First-principles data

With HSE06, we obtain for Cd2Ca3O5 (space group C2/m) a calculated bandgap energy of 3.10 eV.
With r²SCAN+rVV10, we obtain for C20H24As2Cl2O4S4 (space group P-1) a size of the Cl NMR quadrupolar coupling CQ of 42.2 MHz and a highest Cl NQR frequency of 21.1 MHz.